Computed values

1. monoclinic ZrO2 (P21/c), Cl on O's site next to interstitial H: r²SCAN metastable E(4+/3+) - E$_{VBM}$ -0.36 eV, metastable E(3+/2+) - E$_{VBM}$ -0.31 eV, metastable E(2+/+) - E$_{VBM}$ 3.85 eV, metastable E(+/0) - E$_{VBM}$ 2.24 eV
2. AsSe$_2$(110) (C2/m), outermost layer As, subsurface AsSe: r²SCAN+rVV10 perpendicular relaxation of the outermost arsenic atoms away from the slab's central plane -0.33 Å
3. sodium gallium amide(010) (P2$_1$/c), outermost layer 2 H (out of N$_6$H$_4$), subsurface N (out of NaGaNH$_2$), 2 H, H, NaGaH$_2$ (out of NaGaNH$_2$), H, N$_6$H$_2$ (out of N$_6$H$_4$), H and NaGaNH$_2$, from the bulk band edges: r²SCAN+rVV10 ionization potential (IP) 5.76 eV
4. AlGePSr$_2$ (P2$_1$/m), point defect $\mathrm{P_{Ge}}$: r²SCAN+rVV10 with HSE06 band edges E(+/0) - E$_{VBM}$ 0.67 eV, E$_{CBM}$ - E(+/0) 0.02 eV
5. CdGaSbS (R3m), (11-20) surface, ending in CdGaSbS over CdGaSbS: r²SCAN+rVV10 tensile surface stress τ averaged over in-plane directions 0.3 N/m
6. γ2-CoZn$_{13}$(001), outermost layer half a layer of Zn, subsurface Zn and 2 Zn: r²SCAN tensile surface stress τ averaged over in-plane directions 1.4 N/m
7. barium magnesium molybdenum oxide Ba$_2$MgMoO$_6$ (Fm$\bar{3}$m), point defect $\mathrm{Va_{O}}$: r²SCAN with HSE06 band edges (remark: further charges may be stable) PL FWHM (300 K, hole capture, initial charge +1) 0.64 eV
8. ordered Sc$_{0.125}$Al$_{0.875}$N (Cm), point defect $\mathrm{Va_{N}}$, Wyck. 2a, frac. coords. 0.76 0 0.65, most defect-favoring growth limit: r²SCAN with HSE06 band edges (remark: further charges may be stable) midgap formation energy 1.19 eV